Compound, Symmetry, Theory, Heat of formation [eV atom⁻¹]
TlAlTe2, #140, r2SCAN+rVV10, -0.55
MnPO4, C2221, r2SCAN+rVV10, -2.23